Calculated properties

Crystal, Space group, System, experimental value, Theory, Remark, Electron band mass [m₀]
CuGeInS₄, "I4̄, no. 82", +2.4% (001) biaxial strain, -, DFT-LDA, -, 0.19
BN, P63/mmc, -, -, rVV10, -, 0.56
AlSe, -, "two-dimensional crystal, +1.5% uniaxial strain along the shortest lattice vector", -, GLLB-SC, -, 0.36
GeN₄Si₂, "P2₁/m, no. 11", -2.4% (100) biaxial strain, -, DFT (PBEsol), -, 0.56
ordered AlSb₀.₇₅As₀.₂₅, "P4̄3m, no. 215", -, -, DFT (PBE), -, 0.17
MgPb₄Se₃Te₂, "Cm, no. 8", -, -, DFT (PBE), doubtful, 0.21
fluorite O₂Ti, -, -, "O2Ti (anatase, I41/amd): electron mass = 1 m_e (single crystal)", DFT-LDA, -, 0.65
ordered In₀.₇₅Ga₀.₂₅Te₀.₂₅Se₀.₇₅, "P3m1, no. 156", "ε_[0001] = +1%, uniaxial", -, PBE+D3(BJ), -, 0.08
AlO₄Ta, "Cmc2₁, no. 36", "ε_[001] = -3%, uniaxial", -, DFT-LDA, doubtful, 2.23
GaScO3, C2/m, on the lattice of GaAlO3, -, DFT (PBEsol), -, 0.49
GeSiO4, I-4, -, -, r2SCAN meta-GGA, -, 0.54
ordered In₀.₆₂₅Sc₀.₃₇₅N, "P222, no. 16", -, -, DFT (PBEsol), -, 0.24
Bi₄BrO₄P, "C2/m, no. 12", -, -, r2SCAN meta-GGA, -, 0.19
ordered Na₁.₅Li₀.₅O, "Pn3̄m, no. 224", -, -, WC, -, 0.38
rock-salt BrRb, -, +1% (001) biaxial strain, -, DFT (PBE), -, 0.38
ordered AlP₀.₅As₀.₅, "F4̄3m, no. 216", -, -, revPBE, -, 0.32